the reaction Rh(C2H4)2(acac)* + H* → Rh(C2H4)2* + Hacac* on Rh(111) precovered with 10.2 H per nm² (1.57 nm² cell, Hacac: acetylacetone (enol), acac: acetylacetonate) was studied in rev-vdW-DF2 (remark: this method missed its lab check on clean surfaces' barriers; only an estimate, as no saddle converged), where its activation barrier from reactants adsorbed at infinite separation equals 1.10 eV.